DFT results

When a neutral oxygen vacancy in gillespite-type CaCrSi4O10 is calculated with r²SCAN+U, the vacancy-induced Δμ_tot is 0.00 μ_B.
We ran r²SCAN+U on a neutral O vacancy in rhombohedral La2NiMnO6 (R-3) and found that its vacancy-induced Δμ_tot is 2 μ_B.
We ran r²SCAN+U on a neutral oxygen vacancy in KVTeO6 (Ima2) and found that its vacancy-induced Δμ_tot is 0.00 μ_B.
We ran r2SCAN meta-GGA on a neutral oxygen vacancy in CaFe2O4-type CaGa2O4 and found that its vacancy-induced Δμ_tot is 0.00 μ_B.
We ran r2SCAN meta-GGA on a neutral aluminum vacancy in LiAlO2 (P63mc) and found that its vacancy-induced Δμ_tot is 3 μ_B.
When a neutral calcium vacancy in CaB2O4 (Pbcn) is calculated with r2SCAN meta-GGA, the vacancy-induced Δμ_tot is 2 μ_B.
We ran r²SCAN+rVV10 on a neutral sulfur vacancy in PdHf2S6 (P-3m1) and found that its vacancy-induced Δμ_tot is 0.00 μ_B.
We ran r²SCAN+U on a neutral O vacancy in KCuMn2O6 (P-31m) and found that its vacancy-induced Δμ_tot is 2 μ_B.
When a neutral oxygen vacancy in Ba2FeNbO6 (Fm-3m) is calculated with r2SCAN meta-GGA, the vacancy-induced Δμ_tot is 0.14 μ_B.
We ran r²SCAN+U on a neutral O vacancy in LiFeSnO4 (Imma) and found that its vacancy-induced Δμ_tot is 2 μ_B.
When a neutral Ag vacancy in Li3AgO2 (Iba2) is calculated with r2SCAN meta-GGA, the vacancy-induced Δμ_tot is 0.00 μ_B.
When a neutral nitrogen vacancy in Ni2Th2CmN5 (Immm) is calculated with r2SCAN meta-GGA, the vacancy-induced Δμ_tot is -1.22 μ_B.
When a neutral oxygen vacancy in SrNdGaO4 (I4mm) is calculated with r2SCAN meta-GGA (remark: 4f moments left out), the vacancy-induced Δμ_tot is 0.00 μ_B.
We ran r2SCAN meta-GGA on a neutral silicon vacancy in LiSiBO4 (R3) and found that its vacancy-induced Δμ_tot is 0.00 μ_B.
We ran r²SCAN+U on a neutral oxygen vacancy in Bi2CuFeO6 (R3) and found that its vacancy-induced Δμ_tot is 2 μ_B.
We ran r2SCAN meta-GGA on a neutral nickel vacancy in L21 ScNi2Sn and found that its vacancy-induced Δμ_tot is 0.00 μ_B.